First-principles data

DFT-LDA run on AlZn2CuSe4 (No. 121) finished: formation energy = -0.7 eV per atom
PBE+U run on Co2Pb3Si4O14 (No. 5) finished: formation energy = -2.3 eV per atom
DFT-LDA run on MgSnO2 (No. 129) finished: formation energy = -2.1 eV per atom
DFT (PBE) run on CuIn5S8 (F-43m) (remark: doubtful: it includes the strain energy of another functional's geometry) finished: formation energy = -0.5 eV per atom
DFT (PBE) run on Ti5Mn2Os21 (P-3m1) finished: formation energy = -0.1 eV per atom
SevenNet-l3i5 (machine-learned potential) run on Ru3LaGeSi (No. 194) finished: formation energy = -0.6 eV per atom
DFT-LDA run on Sc2Cd3O6 (No. 160) finished: formation energy = -2.5 eV per atom
MACE-MPA-0 (machine-learned potential) run on delafossite AlAuO2 (No. 166) finished: formation energy = -1.7 eV per atom
PBE+U run on CoLu2O4 (No. 62) finished: formation energy = -3.2 eV per atom
r2SCAN+D4 run on BeKN (No. 64) finished: formation energy = -0.6 eV per atom
DFT (PBEsol) run on MoHfN2 (No. 164) finished: formation energy = -1.0 eV per atom
PET-OMAD-S (machine-learned potential) run on GaInB2N4 (No. 156) finished: formation energy = -0.2 eV per atom